{"formula": "ZrW2TiSi4", "sg": "Pmm2", "xc": "SevenNet-0 (machine-learned potential)", "mean atomic volume [Å³ per atom]": 16}